DFT results

- Ga₃AuPd (space group Immm): r2SCAN meta-GGA real part of the dielectric function at 633 nm -16, ε″(633 nm) 26